Computed values

## CaPaCl6 in C2/m, No. 12
r²SCAN+rVV10 results
number of electrons in occupied 6d states per Pa atom: 2.1
number of electrons in occupied 5f states per Pa atom: 1.8
mean energy of the filled protactinium 5f states measured from the valence band edge: -1.59 eV
number of electrons in occupied 3p states per Cl atom: 5.4
mean energy of the filled chlorine 3p states measured from the valence band edge: -4.04 eV